| Compound | Symmetry | Method | Result |
|---|---|---|---|
| LiO6TaY2 | R3 | DFT-r2SCAN | electron density of states mass 13 m_e; effective density of conduction states at 300 K 1.1e+21 per cm³; distance to the next conduction band 0.01 eV; hole mass 7.8 m_e; hole density of states mass 25 m_e; effective density of valence states at 300 K 3.2e+21 per cm³ |
| CaO11P2Ta2 | C2/c | DFT-r2SCAN | electron density of states mass 4.8 m_e; effective density of conduction states at 300 K 2.7e+20 per cm³; distance to the next conduction band 0.00 eV; hole mass 4.4 m_e; hole density of states mass 4.1 m_e; effective density of valence states at 300 K 2.1e+20 per cm³ |
| FeLi3N2 | Ibam | DFT-r2SCAN | electron density of states mass 7.4 m_e; effective density of conduction states at 300 K 5.1e+20 per cm³; distance to the next conduction band of its spin 0.05 eV; hole mass 3.9 m_e; hole density of states mass 8.8 m_e; effective density of valence states at 300 K 6.5e+20 per cm³ |
| C16H38Br2N2O2 | P-1 | r²SCAN+rVV10 | electron density of states mass 1.3 m_e; effective density of conduction states at 300 K 3.7e+19 per cm³; distance to the next conduction band 0.62 eV; hole mass 9.3 m_e; hole density of states mass 8.2 m_e; effective density of valence states at 300 K 5.9e+20 per cm³ |